Computed values

formula  symmetry  system  theory  remark  result
ordered Cd₀.₆Hg₀.₂Mg₀.₁Zn₀.₁Te  Pm, #6  -2% (001) biaxial strain  PET-MAD-S 1.6 (machine-learned potential)  -  strain energy per atom 6.011 meV/atom; average in-plane stress (σxx + σyy)/2 (tensile > 0) -1.435 GPa
Bi1 O6 Sn2 Ta1  Amm2, #38  -  WC  doubtful: it includes the strain energy of another functional's geometry  ΔHf -1.7 eV per atom
ordered In₀.₅Ga₀.₅S  P6̄m2, #187  -1% (0001) biaxial strain  PBE+rVV10L  -  electron effective mass 0.17 m_e
In1 O3 Sc1  R3, #146  lattice fixed to that of InAlO₃  DFT (PBEsol)  -  calculated energy band gap 3.4 eV
C1 Cr1 Te1  Pmn2₁, #31  under biaxial strain of +2% in the (010) plane, other dimensions fixed  DFT (PBE)  -  average nearest-neighbor distance 2.118 Å; d_min(C–first shell) 2.081 Å; largest C–ligand distance in the first coordination shell 2.190 Å
In2 La1 O6 Sb1  P3̄m1, #164  -  HSE06@PBE  -  calculated energy band gap 1.7 eV
Ga2Al3Sb5  Imm2  -0.75% biaxial strain in the (100) plane  DFT-LDA  doubtful  electron effective mass 0.15 m_e
KTlCl2  P-3m1  on the lattice of KTlBr2  DFT (PBE)  -  calculated energy band gap 3.7 eV
ordered Zr₀.₅Ti₀.₅SnS₄  P2/m, #10  -  PBE+D3(BJ)  -  V/N 21 A^3/atom
t-zirconium dioxide  -  -1.5% (001) biaxial strain  DFT (PBE)  -  strain energy per atom 9.154 meV/atom; average in-plane stress (σxx + σyy)/2 (tensile > 0) -8.249 GPa
ordered Hf₀.₂₅Ti₀.₂₅Zr₀.₅O₂  I4̄2m, #121  uniaxial [001] strain of -1.5%  r2SCAN meta-GGA  doubtful  hole conductivity effective mass (directional harmonic mean) 1.674 m_e
Bi1 Li2 Nb1 O6  R3, #146  -  HSE06@PBE  -  calculated energy band gap 2.9 eV